DFT results

compound	symmetry	case	functional	calculated smallest direct gap [eV]
monoclinic AlBN2	Cm, monoclinic	-	DSH	5.521
rhombohedral tetraaluminium tricarbide	R-3m, rhombohedral	+3% strain along the [11-20] axis, no transverse cell relaxation	evGW0@r2SCAN	2.836